Computed values

Within r2SCAN meta-GGA, monoclinic TiNi₄Ir in C2/m is found to have a G of 93.0 GPa, a modulus of elasticity in tension of 246 GPa, a negative ratio of transverse to axial strain of 0.32, a crystal density of 11.2 g/cm³, a B of 233 GPa and a universal anisotropy index (5G_V/GR + KV/KR − 6) of 1.3.

Within r2SCAN meta-GGA, tetragonal MnPd₂Ag in P4/mmm is found to have a G of 51.9 GPa, a modulus of elasticity in tension of 139 GPa, a negative ratio of transverse to axial strain of 0.34, a crystal density of 10.1 g/cm³, a B of 139 GPa and a universal anisotropy index (5G_V/GR + KV/KR − 6) of 1.9.

tetragonal La₃AgGa₂ in P4/mmm was studied in r2SCAN meta-GGA, where its G equals 22.9 GPa, its modulus of elasticity in tension equals 60.1 GPa, its negative ratio of transverse to axial strain equals 0.32, its crystal density equals 6.78 g/cm³, its B equals 54.2 GPa and its universal anisotropy index (5G_V/GR + KV/KR − 6) equals 0.92.

trigonal Mg₂TeSe in P3m1 was studied in r2SCAN+rVV10, where its G equals 14.5 GPa, its modulus of elasticity in tension equals 39.0 GPa, its negative ratio of transverse to axial strain equals 0.35, its crystal density equals 3.58 g/cm³, its B equals 43.3 GPa and its universal anisotropy index (5G_V/GR + KV/KR − 6) equals 0.13.

cubic ScHfRuRh in F4̄3m was studied in r2SCAN meta-GGA, where its G equals 83.8 GPa, its modulus of elasticity in tension equals 217 GPa, its negative ratio of transverse to axial strain equals 0.30, its crystal density equals 10.6 g/cm³, its B equals 179 GPa and its universal anisotropy index (5G_V/GR + KV/KR − 6) equals 0.17.

Within r2SCAN meta-GGA, orthorhombic MgHf₃Zn₄ in Pmmm is found to have a G of 43.8 GPa, a modulus of elasticity in tension of 116 GPa, a negative ratio of transverse to axial strain of 0.32, a crystal density of 9.73 g/cm³, a B of 107 GPa and a universal anisotropy index (5G_V/GR + KV/KR − 6) of 2.6.

orthorhombic Mg₂ZnAl in Amm2 was studied in r2SCAN meta-GGA, where its G equals 28.2 GPa, its modulus of elasticity in tension equals 72.4 GPa, its negative ratio of transverse to axial strain equals 0.29, its crystal density equals 3.14 g/cm³, its B equals 54.3 GPa and its universal anisotropy index (5G_V/GR + KV/KR − 6) equals 0.76.

tetragonal MgHf₂Ir₃ in P4/mmm was studied in r2SCAN meta-GGA, where its G equals 79.1 GPa, its modulus of elasticity in tension equals 206 GPa, its negative ratio of transverse to axial strain equals 0.30, its crystal density equals 15.9 g/cm³, its B equals 176 GPa and its universal anisotropy index (5G_V/GR + KV/KR − 6) equals 0.35.

monoclinic AgScW₂O₈ in C2/c was studied in r2SCAN meta-GGA, where its G equals 44.0 GPa, its modulus of elasticity in tension equals 118 GPa, its negative ratio of transverse to axial strain equals 0.35, its crystal density equals 7.29 g/cm³, its B equals 126 GPa and its universal anisotropy index (5G_V/GR + KV/KR − 6) equals 1.1.

monoclinic Ca₂CoF₆ in P2₁/c was studied in r2SCAN+U, where its G equals 23.7 GPa, its modulus of elasticity in tension equals 59.1 GPa, its negative ratio of transverse to axial strain equals 0.25, its crystal density equals 3.40 g/cm³, its B equals 33.7 GPa and its universal anisotropy index (5G_V/GR + KV/KR − 6) equals 1.6.

orthorhombic SnTaV₂O₈ in Cmmm was studied in r2SCAN+U, where its G equals 114 GPa, its modulus of elasticity in tension equals 295 GPa, its negative ratio of transverse to axial strain equals 0.29, its crystal density equals 6.66 g/cm³, its B equals 232 GPa and its universal anisotropy index (5G_V/GR + KV/KR − 6) equals 1.2.

Within r2SCAN meta-GGA, hexagonal Ti₃Al₃C₅ in P6₃/mmc is found to have a G of 162 GPa, a modulus of elasticity in tension of 388 GPa, a negative ratio of transverse to axial strain of 0.20, a crystal density of 4.04 g/cm³, a B of 211 GPa and a universal anisotropy index (5G_V/GR + KV/KR − 6) of 0.06.

SmPd2Ge2 in I4/mmm was studied in r2SCAN meta-GGA, where its G equals 43.7 GPa, its modulus of elasticity in tension equals 117 GPa, its negative ratio of transverse to axial strain equals 0.34, its crystal density equals 9.10 g/cm³, its B equals 121 GPa and its universal anisotropy index (5G_V/GR + KV/KR − 6) equals 0.36.

tetragonal Cr₅Si₃ was studied in r2SCAN meta-GGA, where its G equals 124 GPa, its modulus of elasticity in tension equals 287 GPa, its negative ratio of transverse to axial strain equals 0.16, its crystal density equals 5.86 g/cm³, its B equals 139 GPa and its universal anisotropy index (5G_V/GR + KV/KR − 6) equals 0.04. Experiment gives Cr5Si3 (I4/mcm) a density of 5.9 g/cm³ (X-ray).

27R-SiC was studied in r2SCAN meta-GGA, where its G equals 202 GPa, its modulus of elasticity in tension equals 468 GPa, its negative ratio of transverse to axial strain equals 0.16, its crystal density equals 3.22 g/cm³, its B equals 228 GPa and its universal anisotropy index (5G_V/GR + KV/KR − 6) equals 0.13. In experiments on it, the density is 3.21 g/cm³ (27R). In experiments on SiC (cubic, F-43m), the bulk modulus is 225 GPa. In experiments on SiC (mixed 4H and 6H, P63mc), the Young's modulus is 440 GPa (ceramic, 1 wt% C added, 0.22 wt% O in powder, mainly 6H). In experiments on SiC (phase not stated), the shear modulus is 190 GPa (typical value). In experiments on SiC (α, P63mc), the Poisson's ratio is 0.168.

orthorhombic Rh₅AgZn₆ in Immm was studied in r2SCAN meta-GGA, where its G equals 73.7 GPa, its modulus of elasticity in tension equals 195 GPa, its negative ratio of transverse to axial strain equals 0.32, its crystal density equals 10.3 g/cm³, its B equals 179 GPa and its universal anisotropy index (5G_V/GR + KV/KR − 6) equals 0.81.

monoclinic Ba₂AgIn₂ in C2/m was studied in r2SCAN meta-GGA, where its G equals 15.0 GPa, its modulus of elasticity in tension equals 38.8 GPa, its negative ratio of transverse to axial strain equals 0.29, its crystal density equals 6.20 g/cm³, its B equals 30.0 GPa and its universal anisotropy index (5G_V/GR + KV/KR − 6) equals 1.1.

orthorhombic PtCuZn₂ in Pmmn was studied in r2SCAN meta-GGA, where its G equals 42.2 GPa, its modulus of elasticity in tension equals 116 GPa, its negative ratio of transverse to axial strain equals 0.38, its crystal density equals 12 g/cm³, its B equals 159 GPa and its universal anisotropy index (5G_V/GR + KV/KR − 6) equals 1.0.

Within r2SCAN meta-GGA, Sc2CuZn in P4/mmm is found to have a G of 48.0 GPa, a modulus of elasticity in tension of 122 GPa, a negative ratio of transverse to axial strain of 0.27, a crystal density of 5.13 g/cm³, a B of 88.7 GPa and a universal anisotropy index (5G_V/GR + KV/KR − 6) of 0.66.

Within r2SCAN meta-GGA, hexagonal YZrCu₂Ga₂ in P6̄m2 is found to have a G of 65.3 GPa, a modulus of elasticity in tension of 162 GPa, a negative ratio of transverse to axial strain of 0.24, a crystal density of 6.91 g/cm³, a B of 102 GPa and a universal anisotropy index (5G_V/GR + KV/KR − 6) of 0.18.

Within r2SCAN meta-GGA, YCuAsO in P4/nmm is found to have a G of 33.9 GPa, a modulus of elasticity in tension of 90.2 GPa, a negative ratio of transverse to axial strain of 0.33, a crystal density of 6.21 g/cm³, a B of 83.5 GPa and a universal anisotropy index (5G_V/GR + KV/KR − 6) of 1.4.

Ta2PdSe2S4 in C2/m was studied in r2SCAN+rVV10, where its G equals 24.1 GPa, its modulus of elasticity in tension equals 61.2 GPa, its negative ratio of transverse to axial strain equals 0.27, its crystal density equals 6.83 g/cm³, its B equals 33.6 GPa and its universal anisotropy index (5G_V/GR + KV/KR − 6) equals 3.8.

SrMn2Sb2 in P-3m1 was studied in r2SCAN+rVV10, where its G equals 27.4 GPa, its modulus of elasticity in tension equals 68.7 GPa, its negative ratio of transverse to axial strain equals 0.25, its crystal density equals 5.27 g/cm³, its B equals 46.3 GPa and its universal anisotropy index (5G_V/GR + KV/KR − 6) equals 0.52.

trigonal SrZnAsO in P3̄m1 was studied in r2SCAN meta-GGA, where its G equals 36.6 GPa, its modulus of elasticity in tension equals 94.0 GPa, its negative ratio of transverse to axial strain equals 0.28, its crystal density equals 5.16 g/cm³, its B equals 72.7 GPa and its universal anisotropy index (5G_V/GR + KV/KR − 6) equals 0.72.

Ti2MoNi in P4/mmm was studied in r2SCAN meta-GGA, where its G equals 45.9 GPa, its modulus of elasticity in tension equals 126 GPa, its negative ratio of transverse to axial strain equals 0.38, its crystal density equals 7.13 g/cm³, its B equals 171 GPa and its universal anisotropy index (5G_V/GR + KV/KR − 6) equals 0.79.

Within r2SCAN meta-GGA, orthorhombic Sr₃Ag₃Zn₈ in Immm is found to have a G of 22.1 GPa, a modulus of elasticity in tension of 58.5 GPa, a negative ratio of transverse to axial strain of 0.32, a crystal density of 6.43 g/cm³, a B of 55.1 GPa and a universal anisotropy index (5G_V/GR + KV/KR − 6) of 0.40.

Within r2SCAN+rVV10, CrMoSe4 in P-6m2 is found to have a G of 22.7 GPa, a modulus of elasticity in tension of 57.9 GPa, a negative ratio of transverse to axial strain of 0.27, a crystal density of 6.23 g/cm³, a B of 31.7 GPa and a universal anisotropy index (5G_V/GR + KV/KR − 6) of 6.6.

orthorhombic SrMg₂In in Cmcm was studied in r2SCAN meta-GGA, where its G equals 18.3 GPa, its modulus of elasticity in tension equals 46.3 GPa, its negative ratio of transverse to axial strain equals 0.26, its crystal density equals 3.51 g/cm³, its B equals 32.7 GPa and its universal anisotropy index (5G_V/GR + KV/KR − 6) equals 1.1.

PbTi2O6 in C2/m was studied in r2SCAN meta-GGA, where its G equals 65.4 GPa, its modulus of elasticity in tension equals 173 GPa, its negative ratio of transverse to axial strain equals 0.32, its crystal density equals 6.10 g/cm³, its B equals 158 GPa and its universal anisotropy index (5G_V/GR + KV/KR − 6) equals 0.45.

Within r2SCAN meta-GGA, rhombohedral Zr₂SbS in R3m is found to have a G of 63.3 GPa, a modulus of elasticity in tension of 161 GPa, a negative ratio of transverse to axial strain of 0.27, a crystal density of 6.68 g/cm³, a B of 118 GPa and a universal anisotropy index (5G_V/GR + KV/KR − 6) of 0.54.

rhombohedral CaLa₂Ni₃Pt₆ in R3̄m was studied in r2SCAN meta-GGA, where its G equals 58.2 GPa, its modulus of elasticity in tension equals 155 GPa, its negative ratio of transverse to axial strain equals 0.33, its crystal density equals 12.9 g/cm³, its B equals 153 GPa and its universal anisotropy index (5G_V/GR + KV/KR − 6) equals 0.23.

orthorhombic Ba₂TiS₄ in Pnma was studied in r2SCAN+rVV10, where its G equals 16.6 GPa, its modulus of elasticity in tension equals 43.6 GPa, its negative ratio of transverse to axial strain equals 0.31, its crystal density equals 3.92 g/cm³, its B equals 36.8 GPa and its universal anisotropy index (5G_V/GR + KV/KR − 6) equals 1.3.